Calculated properties

Crystal  Space group  Case  Theory  Remark  Result
InPd2Sr2  #15  -  r²SCAN+rVV10  -  shear modulus 25 GPa; Young's modulus 65 GPa
TaUC2  #194  -  r2SCAN  -  volume 12.8 Å³ per atom
Ta21Se4S3  #8  -  r2SCAN  -  volume 18.1 Å³ per atom
Os2TaAl  Fm-3m  (221) surface  r2SCAN  -  work function 4.60 eV
TaIrSn14Ti4O40  #2  -  r²SCANh  -  energy of formation -2.16 eV per atom
CdTeI6  R3  -  derived from HSE06, and from the study of doping limits (r²SCAN+rVV10, against HSE06's band edges)  -  span between the two doping limits 0.84 eV
CaSn(PO4)2  C2/m  -  r2SCAN  -  bulk modulus 78 GPa
(100) BaSi2O5 surface  #62  -  r2SCAN  -  surface energy 0.53 J/m²
VCsF6  #148  start: HSE06  G₀W₀@HSE06 with spin-orbit coupling  -  calculated band gap 7.20 eV
Zr3HfLiNaN6  #151  -  r2SCAN  -  net moment 0.00 μB per atom
Au12Ag2Cu19Pd3  #12  -  r2SCAN  -  density 13.39 g/cm³; energy above competing phases 19 meV/atom; cohesive energy 3.76 eV/atom; states at Fermi level 0.26 per eV per atom
In3Pt2RuLa3  #174  -  r2SCAN  -  bulk modulus 93 GPa
Ca2C3  #12  -  r²SCAN+rVV10  -  calculated band gap 1.29 eV
(100) PrCsBr4 surface  #125  against: GaAs  band alignment (HSE06, as a correction to r²SCAN+rVV10)  about 1.3 eV less on a face of like energy; 4f levels left out  barrier for holes from GaAs by HSE06 at the most stable face 2.65 eV
(103) OsLa4 surface  #141  -  LDA  -  work function 2.79 eV
(111) Mg2PCl surface  #122  -  r2SCAN  -  surface energy 0.48 J/m²